Computed values

LiMgScTeSe2 (No. 160); r²SCAN; volume per atom 24.4 Å³ per atom
Li19Cu2Zn3Si8 (No. 187); r²SCAN; volume per atom 15.7 Å³ per atom